Computed values

formula & symmetry & theory & result \\
\hline
TcGe & P213 & DFT-PBEsol & phonon-limited electrical resistivity at 300 K in the lowest-resistivity direction 68.88 μΩ-cm; ratio of the largest to the smallest principal resistivity 1.00; phonon-limited electrical resistivity at 77 K from the Ziman formula 10.02 μΩ-cm; phonon-limited (1/ρ)(dρ/dT) at T = 300 K 0.37 % per K; Drude scattering time τ at 300 K 8.6 fs; plasma frequency (PBEsol) 2.88 eV \\
Ba3Ir4Pb4 & I-43m & DFT-PBEsol & phonon-limited electrical resistivity at 300 K in the lowest-resistivity direction 106.04 μΩ-cm; ratio of the largest to the smallest principal resistivity 1.00; phonon-limited electrical resistivity at 77 K from the Ziman formula 22.74 μΩ-cm; phonon-limited (1/ρ)(dρ/dT) at T = 300 K 0.34 % per K; Drude scattering time τ at 300 K 7.0 fs; plasma frequency (PBEsol) 2.57 eV \\
BaCuGe & P6_3/mmc, #194 & DFT-PBEsol & phonon-limited electrical resistivity at 300 K in the lowest-resistivity direction 26.19 μΩ-cm; ratio of the largest to the smallest principal resistivity 4.35; phonon-limited electrical resistivity at 77 K from the Ziman formula 6.97 μΩ-cm; phonon-limited (1/ρ)(dρ/dT) at T = 300 K 0.35 % per K; Drude scattering time τ at 300 K 7.1 fs; plasma frequency (PBEsol) 4.41 eV \\
YGa2Si2 & P-3m1, #164 & DFT-PBEsol & phonon-limited electrical resistivity at 300 K in the lowest-resistivity direction 13.17 μΩ-cm; ratio of the largest to the smallest principal resistivity 2.31; phonon-limited electrical resistivity at 77 K from the Ziman formula 2.36 μΩ-cm; phonon-limited (1/ρ)(dρ/dT) at T = 300 K 0.38 % per K; Drude scattering time τ at 300 K 13.1 fs; plasma frequency (PBEsol) 4.79 eV \\
NiAs-type IrSn & P6_3/mmc, #194 & DFT (r2SCAN) & phonon-limited electrical resistivity at 300 K in the lowest-resistivity direction 7.99 μΩ-cm; ratio of the largest to the smallest principal resistivity 2.19; electrical resistivity due to phonon scattering at 77 K, calculated with Ziman's formula and the r2SCAN functional 2.02 μΩ-cm; temperature coefficient of the phonon-limited resistivity at 300 K in r2SCAN 0.35 % per K; Drude mean free time of electrons at 300 K from the r2SCAN functional 12.0 fs; ħω_p (r²SCAN) 6.45 eV \\
YbPb & P4/mmm, #123 & DFT (r2SCAN) & phonon-limited electrical resistivity at 300 K in the lowest-resistivity direction 12.27 μΩ-cm; ratio of the largest to the smallest principal resistivity 2.26; electrical resistivity due to phonon scattering at 77 K, calculated with Ziman's formula and the r2SCAN functional 3.49 μΩ-cm; temperature coefficient of the phonon-limited resistivity at 300 K in r2SCAN 0.338 % per K \\
SrPtAl2Si & I4mm & DFT-PBEsol & phonon-limited electrical resistivity at 300 K in the lowest-resistivity direction 15.49 μΩ-cm; ratio of the largest to the smallest principal resistivity 1.45; phonon-limited electrical resistivity at 77 K from the Ziman formula 2.24 μΩ-cm; phonon-limited (1/ρ)(dρ/dT) at T = 300 K 0.38 % per K; Drude scattering time τ at 300 K 12.3 fs; plasma frequency (PBEsol) 4.80 eV \\
La2MgSi2Te2 & P-3m1, #164 & DFT (r2SCAN) & phonon-limited electrical resistivity at 300 K in the lowest-resistivity direction 27.28 μΩ-cm; ratio of the largest to the smallest principal resistivity 28.76; electrical resistivity due to phonon scattering at 77 K, calculated with Ziman's formula and the r2SCAN functional 4.78 μΩ-cm; temperature coefficient of the phonon-limited resistivity at 300 K in r2SCAN 0.39 % per K; Drude mean free time of electrons at 300 K from the r2SCAN functional 9.5 fs; ħω_p (r²SCAN) 3.58 eV \\
Ti3Mo2Zn & P-3m1, #164 & DFT-PBEsol & phonon-limited electrical resistivity at 300 K in the lowest-resistivity direction 45.25 μΩ-cm; ratio of the largest to the smallest principal resistivity 1.14; phonon-limited electrical resistivity at 77 K from the Ziman formula 6.17 μΩ-cm; phonon-limited (1/ρ)(dρ/dT) at T = 300 K 0.37 % per K; Drude scattering time τ at 300 K 8.0 fs; plasma frequency (PBEsol) 3.61 eV \\
L12 LuAl3 & - & DFT-PBEsol & phonon-limited electrical resistivity at 300 K in the lowest-resistivity direction 7.40 μΩ-cm; ratio of the largest to the smallest principal resistivity 1.00; line resistivity at 8 nm linewidth and 300 K (square cross-section) 25.7 μΩ-cm \\
hafnium silicon selenide & P4/nmm, #129 & DFT (r2SCAN) & phonon-limited electrical resistivity at 300 K in the lowest-resistivity direction 10.27 μΩ-cm; ratio of the largest to the smallest principal resistivity 10.76; electrical resistivity due to phonon scattering at 77 K, calculated with Ziman's formula and the r2SCAN functional 1.93 μΩ-cm; temperature coefficient of the phonon-limited resistivity at 300 K in r2SCAN 0.39 % per K; Drude mean free time of electrons at 300 K from the r2SCAN functional 26.9 fs; ħω_p (r²SCAN) 3.51 eV \\
ZrSiAs & P4/nmm, #129 & DFT-PBEsol & phonon-limited electrical resistivity at 300 K in the lowest-resistivity direction 13.00 μΩ-cm; ratio of the largest to the smallest principal resistivity 5.40; phonon-limited electrical resistivity at 77 K from the Ziman formula 2.19 μΩ-cm; phonon-limited (1/ρ)(dρ/dT) at T = 300 K 0.38 % per K; Drude scattering time τ at 300 K 11.4 fs; plasma frequency (PBEsol) 4.90 eV \\
Ti2ReB2 & P4/mbm, #127 & DFT (r2SCAN) & phonon-limited electrical resistivity at 300 K in the lowest-resistivity direction 6.47 μΩ-cm; ratio of the largest to the smallest principal resistivity 2.94; electrical resistivity due to phonon scattering at 77 K, calculated with Ziman's formula and the r2SCAN functional 0.57 μΩ-cm; temperature coefficient of the phonon-limited resistivity at 300 K in r2SCAN 0.468 % per K; Drude mean free time of electrons at 300 K from the r2SCAN functional 27.3 fs; ħω_p (r²SCAN) 3.94 eV \\
ScNi2Si2 & I4/mmm, #139 & DFT-PBEsol & phonon-limited electrical resistivity at 300 K in the lowest-resistivity direction 10.62 μΩ-cm; ratio of the largest to the smallest principal resistivity 1.85; phonon-limited electrical resistivity at 77 K from the Ziman formula 1.93 μΩ-cm; phonon-limited (1/ρ)(dρ/dT) at T = 300 K 0.39 % per K; Drude scattering time τ at 300 K 12.5 fs; plasma frequency (PBEsol) 5.06 eV \\
211 MAX phase Nb2AlC & - & DFT (r2SCAN) & phonon-limited electrical resistivity at 300 K in the lowest-resistivity direction 11.88 μΩ-cm; ratio of the largest to the smallest principal resistivity 5.05; electrical resistivity due to phonon scattering at 77 K, calculated with Ziman's formula and the r2SCAN functional 1.56 μΩ-cm; temperature coefficient of the phonon-limited resistivity at 300 K in r2SCAN 0.425 % per K; Drude mean free time of electrons at 300 K from the r2SCAN functional 13.3 fs; ħω_p (r²SCAN) 4.76 eV \\
Ba3Rh4Ge4 & I-43m & DFT-PBEsol & phonon-limited electrical resistivity at 300 K in the lowest-resistivity direction 78.80 μΩ-cm; ratio of the largest to the smallest principal resistivity 1.00; phonon-limited electrical resistivity at 77 K from the Ziman formula 14.47 μΩ-cm; phonon-limited (1/ρ)(dρ/dT) at T = 300 K 0.35 % per K; Drude scattering time τ at 300 K 10.2 fs; plasma frequency (PBEsol) 2.47 eV \\
Sr2GaSi3 & P3m1, #156 & DFT-PBEsol & phonon-limited electrical resistivity at 300 K in the lowest-resistivity direction 39.88 μΩ-cm; ratio of the largest to the smallest principal resistivity 3.24; phonon-limited electrical resistivity at 77 K from the Ziman formula 9.90 μΩ-cm; phonon-limited (1/ρ)(dρ/dT) at T = 300 K 0.36 % per K; Drude scattering time τ at 300 K 5.3 fs; plasma frequency (PBEsol) 4.21 eV \\
Ti4InC2S & P-6m2, #187 & DFT-PBEsol & phonon-limited electrical resistivity at 300 K in the lowest-resistivity direction 13.79 μΩ-cm; ratio of the largest to the smallest principal resistivity 2.39; phonon-limited electrical resistivity at 77 K from the Ziman formula 1.39 μΩ-cm; phonon-limited (1/ρ)(dρ/dT) at T = 300 K 0.44 % per K; Drude scattering time τ at 300 K 33.5 fs; plasma frequency (PBEsol) 2.92 eV \\
Zr2SnSb3 & P-4m2 & DFT-PBEsol & phonon-limited electrical resistivity at 300 K in the lowest-resistivity direction 26.52 μΩ-cm; ratio of the largest to the smallest principal resistivity 4.55; phonon-limited electrical resistivity at 77 K from the Ziman formula 6.41 μΩ-cm; phonon-limited (1/ρ)(dρ/dT) at T = 300 K 0.35 % per K; Drude scattering time τ at 300 K 12.1 fs; plasma frequency (PBEsol) 3.36 eV \\
Pd2CdZn & I4/mmm, #139 & DFT (r2SCAN) & phonon-limited electrical resistivity at 300 K in the lowest-resistivity direction 2.54 μΩ-cm; ratio of the largest to the smallest principal resistivity 1.92; electrical resistivity due to phonon scattering at 77 K, calculated with Ziman's formula and the r2SCAN functional 0.71 μΩ-cm; temperature coefficient of the phonon-limited resistivity at 300 K in r2SCAN 0.35 % per K; Drude mean free time of electrons at 300 K from the r2SCAN functional 24.8 fs; ħω_p (r²SCAN) 7.27 eV \\